First-principles data

the gas-phase dissociative ionization e⁻ + ZrF(OH)2 → Zr(OH)2 + F⁺ + 2 e⁻; ωB97M-V//ωB97X-D3(BJ) (remark: not checked against measurements; a ground state's spin is unsure); thermodynamic threshold energy at 0 K: 24.43 eV
gas-phase dissociative ionization e⁻ + AlMe2(AsH3) → AlMe(AsH3)⁺ + CH3 + 2 e⁻; CCSD(T)//ωB97X-D3(BJ) (remark: not checked against measurements); thermodynamic threshold energy at 0 K: 8.86 eV
the gas-phase ion-pair formation e⁻ + ScCl3(C2H4) → ScCl2(C2H4)⁺ + Cl⁻ + e⁻; B2GP-PLYP-D3(BJ)//ωB97X-D3(BJ) (remark: not checked against measurements); thermodynamic threshold energy at 0 K: 8.16 eV
gas-phase dissociative ionization e⁻ + PCl2(SMe) → PCl(SMe) + Cl⁺ + 2 e⁻; CCSD(T)//ωB97X-D3(BJ) (remark: not checked against measurements); thermodynamic threshold energy at 0 K: 16.17 eV
gas-phase dissociative attachment (e + FeI2(CO)4 → CO + FeI2(CO)3⁻); r²SCAN-D4//ωB97X-D3(BJ) (remark: not checked against measurements); thermodynamic threshold energy at 0 K: -2.19 eV
PH2 + H⁻ channel of DEA to gaseous PH3; B2GP-PLYP-D3(BJ)//ωB97X-D3(BJ) (remark: not checked against measurements); thermodynamic threshold energy at 0 K: 2.87 eV
gas-phase dissociative attachment (e + TaCl4(NSi2H6) → NSi2H6 + TaCl4⁻); ωB97M-V//ωB97X-D3(BJ) (remark: not checked against measurements; a ground state's spin is unsure); thermodynamic threshold energy at 0 K: 1.90 eV
gas-phase ion-pair dissociation e⁻ + TaHCl2 → TaHCl⁺ + Cl⁻ + e⁻; r²SCAN-D4//ωB97X-D3(BJ) (remark: not checked against measurements); thermodynamic threshold energy at 0 K: 9.22 eV
gas-phase dissociative electron attachment e⁻ + InH3(PMe3) → InH2(PMe3) + H⁻; CCSD(T)//ωB97X-D3(BJ) (remark: not checked against measurements); thermodynamic threshold energy at 0 K: 2.40 eV
gas-phase dissociative ionization e⁻ + Mo(iPr)F5 → MoF5 + iPr⁺ + 2 e⁻; ωB97M-V//ωB97X-D3(BJ) (remark: not checked against measurements); thermodynamic threshold energy at 0 K: 8.22 eV
AsOBr⁺ + Br + 2e⁻ channel in electron ionization of gaseous AsOBr2; ωB97M-V//ωB97X-D3(BJ) (remark: not checked against measurements); thermodynamic threshold energy at 0 K: 11.13 eV
gas-phase ion-pair dissociation e⁻ + MnO(OH) → Mn(OH)⁺ + O⁻ + e⁻; ωB97M-V//ωB97X-D3(BJ) (remark: not checked against measurements; spin-contaminated); thermodynamic threshold energy at 0 K: 10.04 eV